{"compound": "LaCoSn6", "space_group": "P4/mmm", "system": "external pressure of 1.5 GPa", "method": "r²SCAN", "density of states N(E) averaged over approximately EF ± 0.2 eV [states/eV per atom]": 0.781}
{"compound": "scheelite-type strontium molybdate", "space_group": "I4_1/a", "system": "external pressure of 8 GPa", "method": "vdW-DF2", "remark": "doubtful", "orientationally averaged effective hole mass (harmonic average) [m₀]": 2.433}
{"compound": "TaCoSi", "space_group": "P-42m", "method": "TASK", "reflectivity at 589 nm [%]": 46.65, "real refractive index (589 nm)": 4.663, "extinction coefficient κ (λ = 589 nm)": 1.702, "extinction coefficient κ (λ = 193 nm)": 2.758}
{"compound": "C2H6Cl2SO", "space_group": "P2_1", "system": "external pressure of 2 GPa", "method": "PBEsol+D3", "theoretical energy gap [eV]": 2.43}